[r2SCAN molecular dynamics] Si(111), with one H on each top Si atom, then modified (added HF: 2.6 per nm²), recoil ejection of Si2HF3 from the surface, kick along the outward normal to the group Si2HF3 as a whole, which has 2 Si-Si bonds to the surface and whose Si lies 2.96 Å below the highest atom, 1.15 nm² cell at 0 K, one trajectory after a recoil of 15.97 eV: maximum restoring force on Si2HF3 = 3.41 eV/Å, Si2HF3 height relative to its initial position at maximum force = 1.41 Å, ejection angle from the surface normal as the Si2HF3 clears the surface = 5 degrees, in-plane translational energy of Si2HF3 on leaving the surface = 0.05 eV, kinetic energy of Si2HF3 in its center-of-mass frame as it clears the surface = 0.08 eV, kinetic energy E_k of the slab as the Si2HF3 comes free of the surface = 0.36 eV